Calculated properties

Formula & Symmetry & Case & Functional & Remark & Result \\
\hline
[Cu(CH2N5)(H2O)5]⁺ in aqueous solution & - & octahedral, doublet, ligand bound by 1 ring N; ligand, in any protonation state: 5-aminotetrazolate & ωB97M-V/SMD//B3LYP-D4 with 12 explicit outer waters & a structure keeps a stray imaginary mode & total IAO charge on the outer water molecules 0.33 e \\
initially bare GaAs(110), after adsorbing 17.7 Cl per nm² & - & removal of one surface atom as GaCl3(g), 1.35 nm² cell & r2SCAN+rVV10 & not checked against measurements; a rebuilt layer, which a real surface needn't reach; an upper bound & minimum removal energy over the sites sampled, any ligands coming from the surface 0.96 eV \\
amorphous InGaZnO4 cooled from the melt at 3 K/ps & - & Zn atom (bonded to 4 O; 2.36 Å from the defect) at an O vacancy holding one H (charge +1; as H on metal; the missing O was bonded to 2 Ga and 1 Zn; nearest metals Ga at 1.8 Å, Ga at 2.0 Å, Zn at 2.7 Å, Zn at 2.9 Å and Zn at 3.2 Å) & r2SCAN meta-GGA & not checked against measurements; a learned potential made the glass; without the cell's charged background, about 0.2 eV higher per unit of positive charge; with the core hole its sign may differ & ΔEB(Zn 1s, initial state) with respect to the pristine-film Zn average 0.04 eV; change in the atom's initial-state Zn 1s binding energy on introducing the defect -0.27 eV \\
amorphous In-Ga-Zn oxide (In:Ga:Zn = 3:2:1) & - & Ga atom (bonded to 5 O; 3.18 Å from the defect) at interstitial H (charge +1; as a hydroxyl; nearest metals Ga at 2.4 Å, In at 2.6 Å, In at 2.9 Å, In at 2.9 Å and In at 3.1 Å) & r2SCAN meta-GGA & such values missed their lab check; a learned potential made the glass; includes a lasting rearrangement of the glass & ⁷¹Ga quadrupole coupling constant (C_Q) 3.2 MHz; quadrupole asymmetry parameter η 0.63 \\
Al(N(CH3)2)(EtCp) adsorbed on Al-terminated RuAl(100) & - & - & RPBE//rev-vdW-DF2 & the same calculation in rev-vdW-DF2 missed its lab check & formation energy referenced to solid Al and gas-phase CH4, NH3 and H2 9.80 eV \\
the gas-phase reaction cyclo[C(CH(CH3)2)CH2CH2C(CH3)CHCH] → cyclo[C(C(CH3)2)CH2CHC(CH3)CHCH] + H2 & - & - & transition-state theory on ωB97M(2)//PBE0-D3(BJ) with Lindemann falloff & the same calculation in ωB97M-V missed its lab check on main-group rates & log10 k (s⁻¹) at 300 °C in 100 Pa N2 -28.4 \\
intermediate in the aqueous cleavage of the Si-N bond of Si(OSiH3)3-NHSiH3 (a cluster model of silicon oxynitride) by H3PO4 & - & 3 further explicit waters, etchant at 1 mol/L, associative path; at this point: adduct & B3LYP-D4/C-PCM & - & internuclear distance of the scissile Si–N bond to the leaving group 2.012 Å \\
hydroxylated monoclinic HfO2(-111) with terminal and bridging OH densities of 2.3 and 2.3 nm⁻² respectively & - & band of the rock of CH3 bonded to Si (the higher in wavenumber of 2 such; 3 modes per cell) at the reacting site after the step O-H* + SiMe2(NMe2)2 → O-SiMe2(NMe2)* + HNMe2, cell area 1.3 nm² & DFT (PBEsol) & such values missed their lab check in r2SCAN+rVV10; the product may have lower forms & intensity-weighted harmonic frequency ΣI_iω_i/ΣI_i 786 cm^-1 \\
clean monoclinic ZrO2(-111) surface & - & surface Zr atom (bonded to 6 O, and to N of the adsorbate; 0.9 Å below the adsorbate-free surface's top heavy atom; one of 3 alike) beside the adsorbed product of the step Hf(NMe2)4 → Hf(NMe2)3* + NMe2*, surface coverage 0.75 nm⁻² & PBEsol ΔSCF on r2SCAN+rVV10 geometries & its lab check passed, but had no case like this; its calibration, in a metal, may not carry over; the product may have lower forms; less sure for a transition metal in a compound & binding energy Eb of the zirconium 3d5/2 level with respect to the vacuum level of the surface without adsorbates (calibrated to one measured line) 186.29 eV \\
the aqueous oxidation of the Ge-H bond of GeH(GeH3)2-H (a cluster model of germanium) by H2O2 & - & 2 further explicit waters, etchant at 1 mol/L, one-step oxidation & PBE0-D3(BJ)/SMD//B3LYP-D4 & this method missed its lab check; B3LYP-D4 and ωB97M-V disagree, so the saddle may be misplaced; ωB97M-V's barriers for Ge and SiGe are far above those from measured etch rates & activation free energy at 25 °C (largest rise from the reactants or any earlier minimum) 123.3 kJ mol⁻¹; log10 k (Eyring, per bond, k in s⁻¹, 25 °C, 1 M etchant) -8.8 \\
Cl_i in a-In-Ga-Zn-O (In:Ga:Zn = 5:1:6) & - & at a site where it rests at charge -1 as a chloride ion, with Cl bonded to Zn at 2.31 Å, Zn at 2.37 Å, In at 2.98 Å, Fermi level at the conduction band minimum, against ½Cl2 & HISS & a learned potential made the glass; not checked against measurements; one site in one model & charged-state formation energy (q = -1) -1.23 eV \\
bare CoSi2(111), ending in a Si-Co-Si trilayer & - & O atom (in CO; bonded to C) of reacted COS (split into CO (on Co) and S (on Co and Si)), coverage 0.91 per nm² & RPBE ΔSCF on r2SCAN+rVV10 geometries & its lab check passed, but had no case like this; other products may be lower & O 1s core-electron binding energy (CEBE) from EF on a scale anchored to one measured line 531.95 eV \\
amorphous hydrogenated silicon carbide (a-SiC:H) containing 42 at.% hydrogen (Si40C44H60 model) & - & reaction Si-C + H2O → Si-OH + H-C of one molecule with one Si-C bond, one site selected for low TS energy, d(Si–C) = 1.92 Å, attacked Si with 1 H and 3 C neighbors, leaving C with 4 Si, ∠Si–C–Si = 82°, 110°, 130° from the attacked bond & r2SCAN on r2SCAN+rVV10 geometries & not checked against measurements; the glass is a bond-switching model & energy of the molecular precursor state relative to the gas-phase molecule plus the empty glass 0.21 eV \\
2-atom Ir cluster on the W(110) surface & - & lowest-energy isomer identified, without surface reaction & RPBE & the same calculation in r2SCAN+rVV10 missed its lab check & average adatom–adatom binding energy per atom of the cluster, isolated-adatom reference (positive = attractive) -0.03 eV; detachment energy of one atom to an isolated adatom -0.06 eV; ΔE per atom relative to bulk metal -0.44 eV; cluster binding energy per atom with respect to atoms in vacuum (> 0 if bound) 6.97 eV \\
gas-phase dissociative electron attachment e⁻ + SiF(NHMe) → Si(NHMe) + F⁻ & - & - & PBE0-D3(BJ)//ωB97X-D3(BJ) & not checked against measurements & thermochemical onset at 0 K 2.88 eV \\
surface reaction CH2CH(ads) + O(ads) → CH2C(ads) + OH(ads) on Ru(10-11) & - & - & r2SCAN+rVV10//rev-vdW-DF2 & not checked against measurements & reaction energy for separately adsorbed reactants and products -0.11 eV \\
gaseous GeF4(OMe2) & - & name: (dimethyl ether)tetrafluorogermanium & PBE0-D3(BJ)//ωB97X-D3(BJ) & not checked against measurements & vertical IE 11.55 eV; ionization energy (adiabatic, cation in loosely held pieces) 9.79 eV; electron affinity (adiabatic, anion in loosely held pieces) 1.36 eV; vertical electron detachment energy of the weakly bound anionic fragment complex 3.94 eV \\
5-layer stack of WS2 in AbA BcB CbC BcB AbA stacking & - & anion positions in capital letters, lowest atomic plane first & HSE06-D3(BJ) on r2SCAN+rVV10 geometries & not checked against measurements & electrostatic potential offset between vacuum plateaus (top minus bottom) 0.0 mV; out-of-plane 2D polarization (positive upward) 0.000 pC/m \\
titanium mononitride & Fm-3m & free-standing (100) slab, 0.64 nm thick,, 3-atomic-layer slab, ordered F adsorption on the top side at a coverage of 5.6 × 10¹⁴ atoms/cm², conduction along [001] at 300 K & RPBE on rescaled r2SCAN geometries & not checked against measurements & width-normalised ballistic conductance for a chemical potential shift of -0.2 eV 7.03 G₀/nm; width-normalised ballistic conductance for a chemical potential shift of -0.1 eV 6.81 G₀/nm; width-normalised ballistic conductance for a chemical potential shift of +0.1 eV 6.88 G₀/nm; width-normalised ballistic conductance for a chemical potential shift of +0.2 eV 7.96 G₀/nm \\
SiIOCH(CH2N(CH3)2)(CH3)* → dmap* + SiI* on Ni-terminated δ-Ni2Si(100) (b < a < c) & - & dmap: 1-dimethylamino-2-propoxide & RPBE//rev-vdW-DF2 & not checked against measurements; a bond is so stretched that an adsorbate may be little more than its pieces & reaction energy for separately adsorbed reactants and products 0.47 eV \\
solid Ga(BH4)(Me)2 & - & P212121 molecular crystal, primitive cell of 4 formula units & PBE0-D4//rev-vdW-DF2 & the same calculation in rev-vdW-DF2 missed its lab check on differences between like compounds; melting and decomposition are ignored; this method overstates metal-organics' vapor pressures, on average over tenfold & decadic logarithm of the saturation pressure p_sat in Pa at -75 °C -1.5; decadic logarithm of the saturation pressure p_sat in Pa at -25 °C 1.8; decadic logarithm of the saturation pressure p_sat in Pa at 25 °C 3.9; sublimation temperature at 1 Torr vapor pressure 255 K \\
non-crystalline In–Ga–Zn oxide with [In]:[Ga]:[Zn] = 3:1:2 & - & Zn atom (bonded to 4 O; 3.82 Å from the defect) at an O vacancy (charge +2; the missing O was bonded to 3 In and 1 Zn; nearest metals Zn at 1.9 Å, In at 2.3 Å, In at 2.4 Å, In at 2.6 Å and In at 3.4 Å) & r2SCAN meta-GGA & not checked against measurements; a learned potential made the glass; includes a lasting rearrangement of the glass; without the cell's charged background, about 0.2 eV higher per unit of positive charge; with the core hole its sign may differ & ΔEB(Zn 1s, initial state) with respect to the pristine-film Zn average 0.30 eV; change in the atom's initial-state Zn 1s binding energy on introducing the defect 0.29 eV \\
silicon–krypton neutral-atom pair in isolation & - & lowest electronic state found, head-on collision, vs. center-of-mass energy & scalar-relativistic ωB97M-V & not checked against measurements & apsis of the collision at 1000 eV 0.508 Å; apsis of the collision at 3000 eV 0.3317 Å \\
a-SiO2-coated a-InGaZnO4 & - & O atom (bonded to 1 Si at 1.65 Å, 1 Ga at 1.96 Å and 1 Zn at 2.03 Å; 0.5 Å into the amorphous InGaZnO4 from the interface) in a stack & r2SCAN ΔSCF on HSE06 geometries & atoms' shifts narrowly missed their lab check; one small model of the interface & ΔEB(O 1s) referenced to the average line position inside the a-InGaZnO4 layer 1.31 eV \\
an isolated pair of neutral H and W atoms & - & lowest electronic state found, spin-unrestricted & scalar-relativistic r2SCAN & - & net number of unpaired spins at a separation of 0.7 Å 5; net number of unpaired spins at a separation of 0.8 Å 5; net number of unpaired spins at a separation of 0.9 Å 5; net number of unpaired spins at a separation of 1 Å 5; net number of unpaired spins at a separation of 1.1 Å 5; net number of unpaired spins at a separation of 1.2 Å 5 \\
cristobalite-like germanium(IV) selenide & I-42d & tantalum dopant on a germanium site & HSE06 hybrid DFT & - & shortest Ta–Se bond length, q = +1 2.40 Å; off-center distance of the Ta dopant, charge state +1 0.02 Å; shortest Ta–Se bond length, q = 0 2.42 Å; off-center distance of the Ta dopant, charge state 0 0.01 Å; shortest Ta–Se bond length, q = -1 2.45 Å; off-center distance of the Ta dopant, charge state -1 0.37 Å \\
reaction [Bi(H2PO4)(H2O)7]²⁺ ⇌ [Bi(H2PO4)(OH)(H2O)4]⁺ + 2 H2O + H⁺ in aqueous solution & - & ligand, in any protonation state: phosphate & r2SCAN-D4/SMD//B3LYP-D4 with 12 explicit outer waters & the same calculation in ωB97M-V/SMD missed its lab check; the method's mean absolute error on like measurements is 2.6 log units & −log Ka at 25 °C 3.0 \\
non-crystalline In–Ga–Zn oxide with [In]:[Ga]:[Zn] = 2:1:1 & - & In atom (neighbours O at 2.06, 2.16, 2.17 and 2.21 Å; H at 1.78 Å; nearest metal Zn at 3.09 Å; 1.78 Å from the defect) at interstitial H (charge -1; as H on metal; nearest metals In at 1.8 Å, In at 2.3 Å, Zn at 2.4 Å, Zn at 3.0 Å and Zn at 3.1 Å) & LAK on r2SCAN geometries & such values missed their lab check, which had only other elements; a learned potential made the glass; usually not the lowest form at this charge & nuclear quadrupole interaction constant C_Q(¹¹⁵In) 196 MHz; quadrupole asymmetry parameter η 0.71 \\
gas-phase reaction [Zn(NCO)2]2 → 2 Zn(NCO)2 & - & - & a collision-limit estimate on ωB97M(2)//PBE0-D3(BJ) & not checked against measurements & log₁₀ of the upper-bound high-pressure-limit rate coefficient in s⁻¹ at 200 °C 5.5; log₁₀ of the upper-bound high-pressure-limit rate coefficient in s⁻¹ at 300 °C 7.8; log₁₀ of the upper-bound high-pressure-limit rate coefficient in s⁻¹ at 400 °C 9.5 \\
Pca2₁ Hf0.5Zr0.5O2 with 12.5% Lu on cation sites, compensated by vacancies on 3.12% of O sites & - & at zero stress, single quasirandom Hf14Zr14Lu4O62 supercell without domain walls, tensor axes: 1 long axis, 3 along P (P = 0 in fluorite) & DFT (PBEsol) & not checked against measurements; functionals disagree widely & 33 component of the piezoelectric strain tensor d -1.1 pm/V; d33,f piezo coefficient of a clamped thin film (c-axis direction) -1.33 pm/V \\
gas-phase dissociative electron attachment e⁻ + BMeI2 → BMeI⁻ + I & - & - & ωB97M-V//ωB97X-D3(BJ) & not checked against measurements & thermochemical onset at 0 K 2.38 eV \\
non-crystalline In–Ga–Zn oxide with [In]:[Ga]:[Zn] = 1:1:4 & - & O atom (bonded to 4 Zn; 3.17 Å from the defect) at an O vacancy holding two H (charge +2; as one H on metal and a hydroxyl; the missing O was bonded to 4 Zn; nearest metals Zn at 2.0 Å, Zn at 2.3 Å, Zn at 2.3 Å, Zn at 2.3 Å and Zn at 3.5 Å) & LAK on r2SCAN geometries & such values missed their lab check; a learned potential made the glass & ¹⁷O C_Q -3.00 MHz \\